compound  system  theory  remark  result
hydroxylated monoclinic ZrO2(-111) with 4.5 bridging OH nm⁻²  tetrakis(dimethylamido)hafnium adsorbed on a full inhibitor layer of bis(dimethylamino)dimethylsilane (bound by SiMe2(NMe2)2 + H* → SiC4H12N* + C2H7N; 2.3 per nm²), less one molecule per cell,, 1.33 nm² surface unit cell  transition-state theory on rev-vdW-DF2//r²SCAN+rVV10  not checked against measurements; with estimated vibrations  molecular desorption activation energy from the local Arrhenius slope at 250 °C 1.37 eV; log10 k_des (k_des in s⁻¹) for desorption of the intact molecule at 150 °C 8.8; log10 k_des (k_des in s⁻¹) for desorption of the intact molecule at 250 °C 11.9
bare Ru(0001)  pentanenitrile adsorbed, 1.01 nm² cell  transition-state theory on rev-vdW-DF2//r²SCAN+rVV10  this method missed its lab check on desorption  molecular desorption activation energy from the local Arrhenius slope at 250 °C 2.15 eV; log10 k_des (k_des in s⁻¹) for desorption of the intact molecule at 150 °C -6.9; log10 k_des (k_des in s⁻¹) for desorption of the intact molecule at 250 °C -1.9; log10 k_des (k_des in s⁻¹) for desorption of the intact molecule at 350 °C 1.4; log10 k_des (k_des in s⁻¹) for desorption of the intact molecule at 450 °C 3.7
bare W(110) slab  dimethylbis(methylcyclopentadienyl)hafnium adsorbed, 1.13 nm² surface unit cell  transition-state theory on r²SCAN+rVV10  crowded by its periodic images; the adsorbed molecule has a nearly broken bond  molecular desorption activation energy from the local Arrhenius slope at 250 °C 3.01 eV; log10 of the prefactor of molecular desorption in s⁻¹ at 250 °C 20.4; log10 k_des (k_des in s⁻¹) for desorption of the intact molecule at 150 °C -15.4; log10 k_des (k_des in s⁻¹) for desorption of the intact molecule at 250 °C -8.5; log10 k_des (k_des in s⁻¹) for desorption of the intact molecule at 350 °C -3.9; log10 k_des (k_des in s⁻¹) for desorption of the intact molecule at 450 °C -0.6
a-Si3N4 surface bearing 4.3 NH2 groups and 4.3 NH groups per nm²  Mo(CO)6 adsorbed on a full inhibitor layer of CF3COOH (bound by CF3COOH + NH2* → C2O2F3* + NH3; 3.4 per nm²), 1.16 nm² surface unit cell  transition-state theory on ωB97M-V//r²SCAN+rVV10  not checked against measurements; one patch of a glass that a learned potential made; the slab has a lower form; with estimated vibrations  molecular desorption activation energy from the local Arrhenius slope at 250 °C 0.58 eV; log10 k_des (k_des in s⁻¹) for desorption of the intact molecule at 150 °C 9.5; log10 k_des (k_des in s⁻¹) for desorption of the intact molecule at 250 °C 10.8; log10 k_des (k_des in s⁻¹) for desorption of the intact molecule at 350 °C 11.7
amorphous TiO2 with 4.1 OH per 100 Å² of surface  bis(acetylacetonato)dioxomolybdenum adsorbed, 1.46 nm² surface unit cell  transition-state theory on ωB97M-V//r²SCAN+rVV10  not checked against measurements; a lower, reacted state exists; one patch of a glass that a learned potential made  molecular desorption activation energy from the local Arrhenius slope at 250 °C 1.61 eV; log10 k_des (k_des in s⁻¹) for desorption of the intact molecule at 150 °C 1.4; log10 k_des (k_des in s⁻¹) for desorption of the intact molecule at 250 °C 5.1; log10 k_des (k_des in s⁻¹) for desorption of the intact molecule at 350 °C 7.5; log10 k_des (k_des in s⁻¹) for desorption of the intact molecule at 450 °C 9.3
amorphous WO3 with 4.1 OH per nm² (a model of tungsten's native oxide)  dicarbonyl(cyclopentadienyl)(ethyl)ruthenium adsorbed, 1.46 nm² cell  transition-state theory on HSE06-D3(BJ)//r²SCAN+rVV10  not checked against measurements; one patch of a glass that a learned potential made  molecular desorption activation energy from the local Arrhenius slope at 250 °C 0.84 eV; log10 k_des (k_des in s⁻¹) for desorption of the intact molecule at 150 °C 8.2; log10 k_des (k_des in s⁻¹) for desorption of the intact molecule at 250 °C 10.1; log10 k_des (k_des in s⁻¹) for desorption of the intact molecule at 350 °C 11.4; log10 k_des (k_des in s⁻¹) for desorption of the intact molecule at 450 °C 12.3
amorphous SiO2 with 4.1 OH per 100 Å² of surface  tricarbonyl(1,3-cyclohexadiene)ruthenium adsorbed on a full inhibitor layer of butylphosphonic acid (bound by BuPO3H2 + OH* → PC4H10O3* + H2O; 3.4 per nm²), less one molecule per cell,, 1.45 nm² surface unit cell  transition-state theory on optB88-vdW//r²SCAN+rVV10  not checked against measurements; one patch of a glass that a learned potential made; the slab has a lower form; with estimated vibrations  molecular desorption activation energy from the local Arrhenius slope at 250 °C 1.00 eV; log10 k_des (k_des in s⁻¹) for desorption of the intact molecule at 150 °C 6.1; log10 k_des (k_des in s⁻¹) for desorption of the intact molecule at 250 °C 8.4; log10 k_des (k_des in s⁻¹) for desorption of the intact molecule at 350 °C 10.0
bare Co(0001) slab  tricarbonyl(trimethylenemethane)ruthenium adsorbed on a full inhibitor layer of aniline (bound by aniline → C6H6N* + ½ H2; 2.0 per nm²), less one molecule per cell,, 1.47 nm² surface unit cell  transition-state theory on optB88-vdW//r²SCAN+rVV10  not checked against measurements; with estimated vibrations  molecular desorption activation energy from the local Arrhenius slope at 250 °C 0.66 eV; log10 k_des (k_des in s⁻¹) for desorption of the intact molecule at 150 °C 10.3; log10 k_des (k_des in s⁻¹) for desorption of the intact molecule at 250 °C 11.9; log10 k_des (k_des in s⁻¹) for desorption of the intact molecule at 350 °C 12.9
amorphous Al2O3 with 7.2 OH per 100 Å² of surface  (diethylamino)trimethylsilane adsorbed, 1.11 nm² surface unit cell  transition-state theory on r²SCAN+rVV10  not checked against measurements; one patch of a glass that a learned potential made; the slab has a lower form  molecular desorption activation energy from the local Arrhenius slope at 250 °C 1.00 eV; log10 of the prefactor of molecular desorption in s⁻¹ at 250 °C 18.9; log10 k_des (k_des in s⁻¹) for desorption of the intact molecule at 150 °C 7.0; log10 k_des (k_des in s⁻¹) for desorption of the intact molecule at 250 °C 9.3; log10 k_des (k_des in s⁻¹) for desorption of the intact molecule at 350 °C 10.8; log10 k_des (k_des in s⁻¹) for desorption of the intact molecule at 450 °C 11.9
Cu2O(100) with 5.6×10¹⁴ cm⁻² bridging OH (copper native oxide model)  TiCl4 adsorbed, 1.43 nm² surface unit cell  transition-state theory on HSE06-D3(BJ)//r²SCAN+rVV10  not checked against measurements; includes a rearrangement of the surface  molecular desorption activation energy from the local Arrhenius slope at 250 °C 1.15 eV; log10 k_des (k_des in s⁻¹) for desorption of the intact molecule at 150 °C 2.9; log10 k_des (k_des in s⁻¹) for desorption of the intact molecule at 250 °C 5.5; log10 k_des (k_des in s⁻¹) for desorption of the intact molecule at 350 °C 7.3; log10 k_des (k_des in s⁻¹) for desorption of the intact molecule at 450 °C 8.5
clean TiN(100) surface  RuO4 adsorbed on a full inhibitor layer of HCOOH (bound by HCOOH → CHO2* + ½ H2; 5.6 per nm²), 1.78 nm² surface unit cell  transition-state theory on optB88-vdW//r²SCAN+rVV10  not checked against measurements; its electronic state is in doubt; the adsorbed precursor is ionized, so this holds only at about one per cell; with estimated vibrations  molecular desorption activation energy from the local Arrhenius slope at 250 °C 0.78 eV; log10 k_des (k_des in s⁻¹) for desorption of the intact molecule at 150 °C 6.1; log10 k_des (k_des in s⁻¹) for desorption of the intact molecule at 250 °C 7.9; log10 k_des (k_des in s⁻¹) for desorption of the intact molecule at 350 °C 9.1
bare Mo(110) slab  Mo(CO)6 adsorbed on a full inhibitor layer of HCOOH (bound by HCOOH → CHO2* + ½ H2; 7.2 per nm²), less one molecule per cell,, 1.54 nm² surface unit cell  transition-state theory on r²SCAN+rVV10  not checked against measurements; with estimated vibrations  molecular desorption activation energy from the local Arrhenius slope at 250 °C 0.95 eV; log10 of the prefactor of molecular desorption in s⁻¹ at 250 °C 19.1; log10 k_des (k_des in s⁻¹) for desorption of the intact molecule at 150 °C 7.7; log10 k_des (k_des in s⁻¹) for desorption of the intact molecule at 250 °C 9.9; log10 k_des (k_des in s⁻¹) for desorption of the intact molecule at 350 °C 11.4
bare Ge(100) in the p(2×2) buckled-dimer reconstruction  B2H6 adsorbed, 1.28 nm² surface unit cell  transition-state theory on HSE06-D3(BJ)//r²SCAN+rVV10  not checked against measurements  molecular desorption activation energy from the local Arrhenius slope at 250 °C 0.38 eV; log10 k_des (k_des in s⁻¹) for desorption of the intact molecule at 150 °C 10.2; log10 k_des (k_des in s⁻¹) for desorption of the intact molecule at 250 °C 11.1; log10 k_des (k_des in s⁻¹) for desorption of the intact molecule at 350 °C 11.7; log10 k_des (k_des in s⁻¹) for desorption of the intact molecule at 450 °C 12.1
amorphous HfO2 with 6.7 OH per 100 Å² of surface  pyrrole adsorbed, 1.19 nm² surface unit cell  transition-state theory on r²SCAN+rVV10  not checked against measurements; one patch of a glass that a learned potential made  molecular desorption activation energy from the local Arrhenius slope at 250 °C 0.77 eV; log10 of the prefactor of molecular desorption in s⁻¹ at 250 °C 16.6; log10 k_des (k_des in s⁻¹) for desorption of the intact molecule at 150 °C 7.4; log10 k_des (k_des in s⁻¹) for desorption of the intact molecule at 250 °C 9.2; log10 k_des (k_des in s⁻¹) for desorption of the intact molecule at 350 °C 10.4; log10 k_des (k_des in s⁻¹) for desorption of the intact molecule at 450 °C 11.2
bare Cu(111) slab  HfCl4 adsorbed on a full inhibitor layer of trichloro(propyl)silane (bound by Si(nPr)Cl3 → SiC3H7Cl2* + Cl*; 2.0 per nm²), less one molecule per cell,, 1.48 nm² surface unit cell  transition-state theory on rev-vdW-DF2//r²SCAN+rVV10  not checked against measurements; with estimated vibrations  molecular desorption activation energy from the local Arrhenius slope at 250 °C 1.03 eV; log10 k_des (k_des in s⁻¹) for desorption of the intact molecule at 150 °C 4.5; log10 k_des (k_des in s⁻¹) for desorption of the intact molecule at 250 °C 6.9; log10 k_des (k_des in s⁻¹) for desorption of the intact molecule at 350 °C 8.5
bare TiC(100)  HfCl4 adsorbed on a full inhibitor layer of butanethiol (bound by BuSH → C4H9S* + H*; 2.5 per nm²), less one molecule per cell,, 1.21 nm² cell  transition-state theory on r²SCAN+rVV10  not checked against measurements; with estimated vibrations  molecular desorption activation energy from the local Arrhenius slope at 250 °C 2.89 eV; log10 of the prefactor of molecular desorption in s⁻¹ at 250 °C 17.7; log10 k_des (k_des in s⁻¹) for desorption of the intact molecule at 150 °C -16.7; log10 k_des (k_des in s⁻¹) for desorption of the intact molecule at 250 °C -10.1; log10 k_des (k_des in s⁻¹) for desorption of the intact molecule at 350 °C -5.6
bare (001) face of TiSi2 in the C54 structure (Strukturbericht notation)  trimethoxy(propyl)silane adsorbed, 1.57 nm² surface unit cell  transition-state theory on rev-vdW-DF2//r²SCAN+rVV10  not checked against measurements; a lower, reacted state exists; includes a rearrangement of the surface; the slab has a lower form  molecular desorption activation energy from the local Arrhenius slope at 250 °C 1.93 eV; log10 k_des (k_des in s⁻¹) for desorption of the intact molecule at 150 °C -1.9; log10 k_des (k_des in s⁻¹) for desorption of the intact molecule at 250 °C 2.5; log10 k_des (k_des in s⁻¹) for desorption of the intact molecule at 350 °C 5.5; log10 k_des (k_des in s⁻¹) for desorption of the intact molecule at 450 °C 7.6
amorphous Ta2O5 with 4.7 OH per 100 Å² of surface  MoCl5 adsorbed on a full inhibitor layer of butylphosphonic acid (bound by BuPO3H2 + OH* → PC4H10O3* + H2O; 4.7 per nm²), 1.27 nm² surface unit cell  transition-state theory on optB88-vdW//r²SCAN+rVV10  not checked against measurements; one patch of a glass that a learned potential made; the slab has a lower form; with estimated vibrations  molecular desorption activation energy from the local Arrhenius slope at 400 °C 0.66 eV; log10 k_des (k_des in s⁻¹) for desorption of the intact molecule at 250 °C 10.2; log10 k_des (k_des in s⁻¹) for desorption of the intact molecule at 400 °C 11.6; log10 k_des (k_des in s⁻¹) for desorption of the intact molecule at 550 °C 12.5